Calculated properties

SmNiRuGe2 [I-4m2] was studied in GGA-PBEsol, where its elastic constant C13 equals 81.96 GPa, its elastic constant C33 equals 164.0 GPa, its elastic constant C44 equals 76.80 GPa, its largest spin moment on one atom equals 5.558 μB, its Poisson's ratio (Hill average) equals 0.261 and its longitudinal speed of sound in a polycrystal equals 4.797 km/s.
Within HSE, Ta2GaC [R-3m] is found to have an elastic constant C13 of 121.8 GPa, an elastic constant C33 of 303.6 GPa, an elastic constant C44 of 25.88 GPa, a Poisson's ratio (Hill average) of 0.354, a longitudinal speed of sound in a polycrystal of 4.610 km/s and a transverse speed of sound in a polycrystal of 2.191 km/s.
Ti2NiAl3 [R-3m] (lattice parameters set to Hf2NiAl3 values) was studied in GGA-PBEsol, where its elastic constant C13 equals 41.59 GPa, its elastic constant C33 equals 194.3 GPa, its elastic constant C44 equals 73.82 GPa, its largest spin moment on one atom equals 0.182 μB, its Poisson's ratio (Hill average) equals 0.172 and its longitudinal speed of sound in a polycrystal equals 6.904 km/s.
Cu2Cr3SbS8 [R-3m] was studied in GGA-PBEsol, where its elastic constant C13 equals 69.36 GPa, its elastic constant C33 equals 180.2 GPa, its elastic constant C44 equals 42.62 GPa, its largest spin moment on one atom equals 2.554 μB, its Poisson's ratio (Hill average) equals 0.307 and its longitudinal speed of sound in a polycrystal equals 5.806 km/s.
TiRu2Ni [P4/mmm] was studied in BEEF-vdW, where its elastic constant C13 equals 188.8 GPa, its elastic constant C33 equals 273.2 GPa, its elastic constant C44 equals 145.1 GPa, its Poisson's ratio (Hill average) equals 0.304, its longitudinal speed of sound in a polycrystal equals 6.111 km/s and its transverse speed of sound in a polycrystal equals 3.240 km/s.
Within r²SCAN, Al6Sn5 [R-3c] is found to have an elastic constant C13 of 29.52 GPa, an elastic constant C33 of 125.6 GPa, an elastic constant C44 of 33.14 GPa, a Poisson's ratio (Hill average) of 0.230, a longitudinal speed of sound in a polycrystal of 4.805 km/s and a transverse speed of sound in a polycrystal of 2.845 km/s.
Within GGA-PBEsol, GeCO4 [I-4] is found to have an elastic constant C13 of 53.45 GPa, an elastic constant C33 of 101.3 GPa, an elastic constant C44 of 48.79 GPa, a Poisson's ratio (Hill average) of 0.239, a longitudinal speed of sound in a polycrystal of 5.476 km/s and a transverse speed of sound in a polycrystal of 3.205 km/s.
Within GGA-PBEsol, Au3VS3Te [R3m] is found to have an elastic constant C13 of 28.30 GPa, an elastic constant C33 of 48.23 GPa, an elastic constant C44 of 21.14 GPa, a Poisson's ratio (Hill average) of 0.295, a longitudinal speed of sound in a polycrystal of 2.947 km/s and a transverse speed of sound in a polycrystal of 1.588 km/s.
Within optB88-vdW, 1T-HfTe2 is found to have an elastic constant C13 of 11.06 GPa, an elastic constant C33 of 33.41 GPa, an elastic constant C44 of 11.52 GPa and a Poisson's ratio (Hill average) of 0.224.
Within SG4, BaSrAl4O8 [P-31m] is found to have an elastic constant C13 of 54.97 GPa, an elastic constant C33 of 150.6 GPa, an elastic constant C44 of 46.20 GPa, a Poisson's ratio (Hill average) of 0.289, a longitudinal speed of sound in a polycrystal of 6.444 km/s and a transverse speed of sound in a polycrystal of 3.509 km/s.
Within BEEF-vdW, Sr2TeI2 [R-3m] is found to have an elastic constant C13 of 6.49 GPa, an elastic constant C33 of 15.71 GPa, an elastic constant C44 of 3.94 GPa and a Poisson's ratio (Hill average) of 0.275.
Within r²SCAN, Ca2BiI [R-3m] (lattice parameters set to Sr2BiI values) is found to have an elastic constant C13 of 3.91 GPa, an elastic constant C33 of 24.54 GPa, an elastic constant C44 of 3.58 GPa, a Poisson's ratio (Hill average) of 0.315, a longitudinal speed of sound in a polycrystal of 2.267 km/s and a transverse speed of sound in a polycrystal of 1.178 km/s.